Q: What does r2SCAN-D4//PBE0-D3(BJ) give for the gas-phase reaction SiHCl3 + H2O → SiCl3(OH) + H2?
A: The ΔH_298K for the reaction is -100.4 kJ mol⁻¹.

Q: What does r2SCAN-D4//ωB97X-D3(BJ) give for the gas-phase reaction HF + cyclo[NHSiH2NHSiH2] → NH2SiH2NHSiH2F (second reactant: a molecular model of a silazane ring of two Si; surface modeled: silicon nitride) (remark: not checked against measurements; a structure keeps a stray imaginary mode)?
A: The 298 K reaction enthalpy is -184.8 kJ mol⁻¹.

Task: estimate the r2SCAN-D4//ωB97X-D3(BJ) result for the abstraction GaF3(g) + H(g) → GaF2(g) + HF(g).
Answer: 298 K reaction enthalpy -53.9 kJ mol⁻¹

Task: estimate the ωB97M-V//ωB97X-D3(BJ) result for the gas-phase abstraction SiH2Cl2 + CH3 → SiHCl2 + CH4.
Answer: 298 K reaction enthalpy -52.9 kJ mol⁻¹, reaction Gibbs energy ΔrG at 100 °C and 1 bar -53.0 kJ mol⁻¹, reaction Gibbs energy ΔrG at 200 °C and 1 bar -52.7 kJ mol⁻¹, reaction Gibbs energy ΔrG at 300 °C and 1 bar -52.2 kJ mol⁻¹ and reaction Gibbs energy ΔrG at 400 °C and 1 bar -51.5 kJ mol⁻¹

Task: estimate the CCSD(T)//PBE0-D3(BJ) result for the gas-phase reaction CH3C(CH2)NCH2 → CH2CNCH2 + CH3 (remark: not checked against measurements).
Answer: ΔH_298K of reaction 371.9 kJ mol⁻¹

Q: What does CCSD(T)//PBE0-D3(BJ) give for the gas-phase reaction BMe2(NHtBu) → BMe2(NH2) + Me2C=CH2 (remark: not checked against measurements)?
A: The ΔH_298K for the reaction is 57.1 kJ mol⁻¹.

Task: estimate the ωB97M-V//PBE0-D3(BJ) result for the gas-phase reaction Al(C2H5)2(EtCp) → AlH(C2H5)(EtCp) + C2H4 (remark: this method missed its lab check).
Answer: ΔH_298K of reaction 115.8 kJ mol⁻¹

Q: What does ωB97M(2)//PBE0-D3(BJ) give for the gas-phase reaction TeEt2 + H2O → TeEt(OH) + C2H6 (remark: not checked against measurements)?
A: The ΔH_298K for the reaction is 21.5 kJ mol⁻¹.

Task: estimate the PW6B95-D3(BJ)//ωB97X-D3(BJ) result for the gas-phase reaction MoO2Br2 + SiH(OSiH3)3 → MoO2(Si(OSiH3)3)Br + HBr (second reactant: a molecular model of a hydride; surface modeled: silica) (remark: not checked against measurements; a species has a lower, rearranged form).
Answer: 298 K reaction enthalpy 119.4 kJ mol⁻¹

Task: estimate the CCSD(T)//PBE0-D3(BJ) result for the gas-phase reaction CH3C(O)NCH2 → CH2CO + CH2NH (remark: not checked against measurements).
Answer: ΔH_298K of reaction 119.1 kJ mol⁻¹

Task: estimate the ωB97M-V//PBE0-D3(BJ) in PySCF result for the gas-phase reaction BCl2(NiPr2) → BHCl2 + iPrN=CMe2 (remark: not checked against measurements).
Answer: ΔH_298K for the reaction 194.9 kJ mol⁻¹

Q: What does rev-vdW-DF2//PBE0-D3(BJ) give for the gas-phase reaction CH3CH(CH3)NCH2 → CH3CHCH3 + CH2N (remark: not checked against measurements)?
A: The ΔH_298K of reaction is 299.3 kJ mol⁻¹.